Within DFT-r2SCAN, Au1 Ba1 Sn3 (space group I4mm) is found to have a percentage lattice strain Δa/a at 1% volume dilatation of 0.33 and a linear strain along c (%) per 1% increase in volume of 0.35.

TaO(PO4) (space group Pnma) was studied in DFT-r2SCAN, where its percentage lattice strain Δa/a at 1% volume dilatation equals 0.27, its percent change in lattice parameter b per 1% change in volume equals 0.36 and its linear strain along c (%) per 1% increase in volume equals 0.37.

Sr3Gd4O9 (space group R3) was studied in DFT-r2SCAN, where its percentage lattice strain Δa/a at 1% volume dilatation equals 0.33 and its linear strain along c (%) per 1% increase in volume equals 0.34.

Sc2(CN2)3 (space group R-3c) was studied in DFT-r2SCAN, where its percentage lattice strain Δa/a at 1% volume dilatation equals 0.50 and its linear strain along c (%) per 1% increase in volume equals 0.00.

ZrVGe (space group I4/mmm) was studied in DFT-r2SCAN, where its percentage lattice strain Δa/a at 1% volume dilatation equals 0.37 and its linear strain along c (%) per 1% increase in volume equals 0.26.

Within DFT-r2SCAN, X2-Y₂SiO₅ (space group C2/c) is found to have a percentage lattice strain Δa/a at 1% volume dilatation of 0.18, a percent change in lattice parameter b per 1% change in volume of 0.43 and a linear strain along c (%) per 1% increase in volume of 0.37.

Within DFT-r2SCAN, φ-AgIn₂ (space group I4/mcm) is found to have a percentage lattice strain Δa/a at 1% volume dilatation of 0.33 and a linear strain along c (%) per 1% increase in volume of 0.34.

WO3 (space group P63/mcm) was studied in DFT-r2SCAN, where its percentage lattice strain Δa/a at 1% volume dilatation equals 0.40 and its linear strain along c (%) per 1% increase in volume equals 0.21.

Within DFT-r2SCAN, NiAs-type CrSb is found to have a percentage lattice strain Δa/a at 1% volume dilatation of 0.28 and a linear strain along c (%) per 1% increase in volume of 0.43.

Al3 Co2 Mn1 (space group P4/mmm) was studied in DFT-r2SCAN, where its percentage lattice strain Δa/a at 1% volume dilatation equals 0.35 and its linear strain along c (%) per 1% increase in volume equals 0.29.

Al1 C1 O1 Sc1 (space group P6₃mc) was studied in DFT-r2SCAN, where its percentage lattice strain Δa/a at 1% volume dilatation equals 0.35 and its linear strain along c (%) per 1% increase in volume equals 0.30.

Ag2 Co1 F7 Sc1 (space group Imma) was studied in r2SCAN+U, where its percentage lattice strain Δa/a at 1% volume dilatation equals 0.23, its percent change in lattice parameter b per 1% change in volume equals 0.31 and its linear strain along c (%) per 1% increase in volume equals 0.46.